Calculated properties

1. gas-phase silylation reaction RhCl(PF3)2 + SiHCl3 → Rh(SiCl3)(PF3)2 + HCl: PW6B95-D3(BJ)//ωB97X-D3(BJ) (remark: not checked against measurements) TS enthalpy at 298 K relative to separated reactants (singlet pathway, step 1 of 2) -53.8 kJ/mol
2. (111)-oriented cubic AlSb surface in #216, 21.4 Å slab with stepped termination, surface cell a = 8.73 Å, b = 8.73 Å, γ = 60°, one of its two surfaces, Sb site at depth 0.10 Å from the outermost atom: DFT-r2SCAN (remark: the clean faces are a reconstruction, which may need heat to form; may depend on the slab's thickness) q_Bader -1.72 e, minimum Sb-Al distance 2.715 angstrom
3. zircon-type HfSiO4, complex of antisite Si on the Hf sublattice and a missing O atom, charge +1, spin 1/2, about Cs symmetry, nucleus: O with 1 Si at 1.62 Å and 2 Hf at 2.12 to 2.28 Å, 1.62 Å from the atom with the most spin, mean of 2 alike: DD-PBE0 on HSE06 geometries (remark: this charge is never the stable one) ¹⁷O hyperfine coupling (Axx + Ayy + Azz)/3 -34.3 MHz, anisotropic ¹⁷O hyperfine coupling constant b (A∥ = a + 2b) -9.42 MHz, oxygen-17 quadrupole coupling constant (QCC) -3.08 MHz, atomic spin population (Voronoi partitioning) 0.055 electrons
4. reaction Ti(N(CH3)2)2Cl2* → Ti(N(CH3)2)2Cl* + Cl* on Al-terminated γ-TiAl(110) precovered with 3.7 CH3CH(CH2)CH3 per nm², surface cell area 1.37 nm²: RPBE//rev-vdW-DF2 (remark: the surface itself rearranges; may include the slab's own magnetism; the layer rearranges into a higher form than its reference, and a lower one may exist; may include a further rebuilding of the surface; getting through the layer probably has a higher barrier) energy of the activated complex relative to the reactant in the gas phase 4.68 eV
5. (001) face of monoclinic HfO2, reconstructed while bare and then modified by replacing O with 2 F at 5.7 per nm², recoil ejection of HfF from the surface, 12.41 eV recoil of HfF as a whole along the outward surface normal, 3 Hf-O and 3 Hf-F bonds to the surface, Hf 1.69 Å below the highest atom, 1.06 nm² cell, 0 K, single trajectory, departing fragment = kicked atoms plus any ligands still attached, minus any atoms that broke away: r²SCAN molecular dynamics (remark: may be off, as the trajectory didn't conserve energy well) maximum force holding the departing fragment back 5.08 eV/Å, rise of the departing fragment at the greatest force 1.60 angstrom
6. amorphous-phase Ga2O3, O atom (bonded to 3 Ga at 1.86 to 2.00 Å), non-defective cell, melt-quench realization 7: DFT-r2SCAN (remark: such values missed their lab check; a learned potential made the glass) C_Q(¹⁷O) 6.30 MHz, quadrupole asymmetry parameter η 0.49
7. adsorbed OH on CoAl(110) (mixed Al/Co termination, AlCl precoverage 6.6 nm⁻²), surface cell area 0.91 nm²: r²SCAN+rVV10//rev-vdW-DF2 (remark: the same calculation in rev-vdW-DF2 missed its lab check on clean surfaces; the slab's lower magnetic state isn't used) formation energy ΔEf with respect to gaseous H2O and H2 -0.84 eV, ΔΔE_ads vs. clean surface (positive = weaker binding) 0.24 eV
8. polar o-phase (Pca21) Hf0.5Zr0.5O2 (100) film with 6 layers of metal ions and vacuum on both sides, [001] polar axis, Hf and Zr on alternating atomic planes, HCl adsorbed on both surfaces at 1 per 26 Å² each: PBEsol on r²SCAN+rVV10 geometries (remark: not checked against measurements; the bare film is only metastable) average adsorption energy E_ads per HCl molecule, referenced to the clean slab (negative if favourable) -1.604 eV
9. 4H-SiC in P63mc, Tc on Si's site, 4H polytype, charge 0, spin 1/2, on the quasi-cubic site of Si, about C1 symmetry, nucleus: Si with 4 C at 1.88 to 1.89 Å, 3.09 Å from the atom with the most spin, mean of 2 alike: r²SCAN on HSE06 geometries (remark: the isotropic part lacks core polarization) A_iso(²⁹Si) -45.0 MHz, ²⁹Si anisotropic hyperfine parameter b (with A∥ = a + 2b) -3.34 MHz
10. interstitial Ge in amorphous Ta3N5, defect charge +4, ensemble average over cells: HSE06 on r²SCAN geometries (remark: not checked against measurements; a learned potential made the glass; a lower path may be missing) activation barrier for moving 10 Å from the ground-state site 4.84 eV
11. polar o-phase (Pca21) ZrO2 (111) film with 5 layers of metal ions and vacuum on both sides, polar axis ∥ c, double-sided H2O adsorption at 4 per 46 Å² per face: PBEsol on r²SCAN+rVV10 geometries (remark: not checked against measurements; some molecules are loosely bound and turn easily; sensitive to the arrangement of H) vacuum level of the positively polarized surface relative to the negatively polarized surface -1.07 eV
12. fluorine-passivated Si(100)-2×1 surface with a single F on every dimer atom, N atom (bonded to 2 C and Sn; one of 3 alike) of intact adsorbed Sn(NMe2)4, adsorbate coverage of 0.85 per nm²: r²SCAN ΔSCF on r²SCAN+rVV10 geometries (remark: its lab check passed, but had no case like this; at best metastable, as a reacted form is lower) N 1s core-level binding energy (CLBE, from the surface's pre-adsorption vacuum level, aligned to one measured peak) 404.44 eV
13. diffusion of the pair of substitutional Cl and a vacancy on Ni sites along the Σ7 (321)[-111] symmetric tilt grain boundary in CsCl-type NiAl: DFT-r2SCAN (remark: not checked against measurements) defect segregation energy with respect to bulk NiAl (negative = bound) -1.91 eV
14. hydroxylated α-cristobalite SiO2(101) (single silanols, 4.9 OH/nm²), band of the O-H stretch of weakly hydrogen-bonded OH bonded to Si (the lower in wavenumber of 2 such; one mode per cell) at the reacting site before the step O-SiMe3* + MoO2Cl2 → O-MoO2Cl* + SiMe3Cl (earlier: SiMe3(NMe2) binds at O-H and loses NMe2 as HNMe2), cell area 1.6 nm²: rev-vdW-DF2 (remark: not checked against measurements) infrared intensity per cell for polarization perpendicular to the surface 13 km/mol
15. monoclinic InGaZnO4 in #10, complex of a native O interstitial and a native O interstitial, no cation disorder, net spin moment per supercell 1 μB in charge state -1 and 0 μB in charge state -2: DFT-HSE06 (remark: one charge is never the lowest (negative U); the pair isn't bound at some charges; such energies were too low in their lab check) optical ionization energy (vertical) for electron detrapping from charge -2 2.07 eV, vertical optical emission energy, defect to valence band, charge -2 before capture 0.95 eV
16. beta-Si3N4 (0001) (clean surface), C atom (bonded to H, 2 C and Zr) of intact adsorbed ZrCp(NMe2)3, adsorbate coverage of 0.67 per nm²: PBEsol ΔSCF on r²SCAN+rVV10 geometries (remark: not checked against measurements; the surface is metastable, as it has a lower form; partly dissociated, with a bond stretched by over 18%) ΔEB(C 1s) relative to C(H, 2 C, Zr) in gaseous ZrCp(NMe2)3 -0.56 eV
17. hydroxylated α-Al2O3(0001) slab bearing 15.3 bridging OH per square nanometer of surface, band of the Mo-F stretch of F bonded to Mo (one mode per cell) at the reacting site after the step O-H* + (O)2MoF4* → (O)3MoF3* + HF (earlier: MoF6 binds at O-H and loses F as HF, then the grafted group loses F as HF to another O-H), cell area 1.4 nm²: r²SCAN+rVV10 (remark: the product may have lower forms; less sure, as it couples to atoms that were held) portion of the band attributable to the stated motion 72 %
18. MoO2F2* dissociation to MoO2F* + F* on F/Mo(110) with an initial coverage of 10.7 F atoms/nm², surface cell area 1.12 nm²: RPBE//rev-vdW-DF2 (remark: the layer has a lower arrangement that the search missed; the saddle has no imaginary mode on a rigid slab; the layer rearranges into a higher form than its reference, and a lower one may exist; an earlier saddle may be higher) energy of the activated complex relative to the reactant in the gas phase -1.05 eV, transition-state destabilisation relative to the clean surface, both energies referenced to the gas (positive = less stable) 0.98 eV
19. orthorhombic MoN in #62, Bi impurity, chemical potentials bounded by the elemental phases or spontaneous vacancy formation, competing compounds not considered: PBEsol on r²SCAN geometries (remark: the same calculation in r2SCAN missed its lab check; the perfect host can distort, which makes this less sure; this route is in doubt) activation energy for Mo-vacancy-mediated diffusion at equilibrium under Mo-rich conditions, referenced to the most stable site 3.26 eV, equilibrium activation energy Q for diffusion via Mo vacancies in the N-rich limit, measured from its lowest-energy site 2.19 eV
20. cubic NiSi2 in #225, Pd diffusion via vacancies, substitutional on the Si site, paired with V_Si: optB86b-vdW on r²SCAN geometries (remark: not checked against measurements; a lower, disordered structure isn't counted; activation energies built on it missed their lab check) 3D migration barrier 1.50 eV, highest saddle-point energy for solute jumps, relative to the most stable solute–vacancy pair 1.50 eV
21. reaction SiH3CH3* → CH3* + SiH3* on Si-terminated IrSi(011) (axes b < a < c) precovered with 8.9 CH3 per nm², surface cell area 1.57 nm²: r²SCAN+rVV10//rev-vdW-DF2 (remark: not checked against measurements; the layer rearranges into a lower form than its reference; the layer has a lower arrangement that the search missed) ΔEr (each adsorbed species calculated separately) -0.10 eV
22. otherwise H-passivated Ge(001)-2×1 surface, reaction SnH4(g) → SnH3* + H* (dissociative adsorption; SnH3 goes to the Sn atom and H to the Ge atom) at the two atoms of one dimer (bare Ge and bare Sn), 2.56 nm² surface cell: HSE06-D3(BJ)//r²SCAN+rVV10 with a ωB97M-V cluster correction (remark: r2SCAN+rVV10 missed its lab check on barriers; the saddle covers only part of the step) surface reaction barrier from the adsorbed reactant, E_act 0.27 eV, apparent activation energy (TS relative to the separated reactants) -0.33 eV
23. reaction C2H5* → C2H4* + H* on Al-terminated Al3Ta(110) precovered with 4.3 C2H5 per nm², surface cell area 1.4 nm²: optB88-vdW//rev-vdW-DF2 (remark: the same calculation in rev-vdW-DF2 missed its lab check on clean surfaces' barriers; it binds differently on the clean surface) transition-state destabilisation relative to the clean surface, both energies referenced to the gas (positive = less stable) 0.34 eV
24. dimer-reconstructed Ge(100)-(2×1) surface with each dimer atom capped by one F, etch step (*Ge)GeF3 + Br(g) → *Ge• + GeBrF3(g) (Br• breaking the last Ge-Ge back bond; once the site has reacted with 2 F2), 1.28 nm² surface cell: r²SCAN+rVV10 (remark: other bonds change too; without the halogen atom's spin-orbit coupling) ZPVE correction to ΔE_rxn (separated products relative to separated reactants) 0.00 eV
25. aqueous cleavage of the Si-H bond of Si(CH3)3-H (a cluster model of hydrogen-rich SiC or SiCO) by F⁻, 3 additional explicit water molecules, 1 M etchant, associative mechanism: r²SCAN-D4/SMD//B3LYP-D4 (remark: this method missed its lab check) largest free energy barrier at 25 °C measured from the reactants or any preceding minimum 101.8 kJ/mol, log10(k_Eyring/s⁻¹) per bond at 25 °C with 1 mol/L etchant -5.0
26. oxygen vacancy in amorphous In–Nb–O (In:Nb = 5:1), average over sites: DFT-r2SCAN (remark: a learned potential made the glass; not checked against measurements; the RPA puts such levels lower in energy; single trapped electrons weren't searched, and may be lower in hybrids; some of its traps are shallow in r2SCAN, and may ionise in a larger cell; at some sites another trap is over 1 eV lower) Ec − ε(2+/0) -0.44 eV, depth of the ε(+2/0) transition level below the CBM, after any downhill hop at each charge -0.47 eV
27. the reaction MoI4* + Si* → MoI3* + SiI* on Mo/Si-terminated tetragonal MoSi2(110): harmonic transition-state theory on r²SCAN+rVV10//rev-vdW-DF2 (remark: the same calculation in rev-vdW-DF2 missed its lab check on barriers) lg(kf/s⁻¹) at 200 °C, site-normalised, unit coverages 0.0, lg(kf/s⁻¹) at 300 °C, site-normalised, unit coverages 2.2, lg(kf/s⁻¹) at 400 °C, site-normalised, unit coverages 3.8, common logarithm of the rate constant of the back reaction in s⁻¹ per site, at 300 °C and unit coverages 9.8
28. reactant complex of the gas-phase protolysis MoHCp(CO)3 + HCOOH → MoH(HCOO)(CO)3 + CpH, singlet state: ωB97X-D3(BJ) ΔS(298 K, 1 bar) relative to separated reactants -143.1 J/(mol K), Hirshfeld partial charge summed over the first reactant's atoms 0.03 e
29. interstitial Ti in amorphous Al3O3N, charge state q = +3, electron chemical potential at midgap, average over the cells' most stable sites: HSE06 on r²SCAN geometries (remark: not checked against measurements; a learned potential made the glass; the glass settled further in some cells) E_sol vs. isolated Ti atom -5.16 eV
30. Al(111) (clean surface), Cl atom (in BCl2; bonded to B) of the adsorbed product of the step BCl3 → BCl2* + Cl*, adsorbate coverage of 0.91 per nm²: r²SCAN+rVV10 (remark: the product may have lower forms) Cl-B bond distance 1.80 angstrom, height relative to the topmost heavy atom of the surface before adsorption 3.0 angstrom
31. pre-reaction complex of the gas-phase protonolysis MoO2I2 + HN(CH3)2 → MoO2(N(CH3)2)I + HI, singlet state: PW6B95-D3(BJ)//ωB97X-D3(BJ) (remark: not checked against measurements) relative enthalpy ΔH at 298 K (isolated reactants taken as zero) -78.6 kJ/mol
32. reaction TaH3(cyclo[CCHCHCHCH])(Cp)* → TaH3(Cp)* + cyclo[CCHCHCHCH]* on N-terminated ε-TaN(10-11): r²SCAN+rVV10//rev-vdW-DF2 (remark: the same calculation in rev-vdW-DF2 missed its lab check; an adsorbate's ring lies on the surface, and has nearly left its metal; the saddle has no imaginary mode on a rigid slab; the barrier may be too low, as DFT didn't follow the whole path) activation energy from the adsorbed reactant 1.45 eV